Calculated properties

## Pt8Te (I4/mmm), (001) surface, 7.9 Å film
r2SCAN+SOC results
density of states N(E) averaged over approximately EF ± 0.2 eV: 1.099 states/eV per atom

## Ti2MoAl (P4/mmm), (110) surface, 11.4 Å film
r²SCAN results
density of states N(E) averaged over approximately EF ± 0.2 eV: 0.924 states/eV per atom

## AuCu2Sn4, (0001)-oriented slab, about 9 Å thick (on the ordered crystal's own axes)
WC results
density of states N(E) averaged over approximately EF ± 0.2 eV: 0.484 states/eV per atom

## La2InGe (Amm2, no. 38)
GGA-PBEsol results
density of states N(E) averaged over approximately EF ± 0.2 eV: 1.028 states/eV per atom
⟨vF⟩: 2.240 10⁵ m/s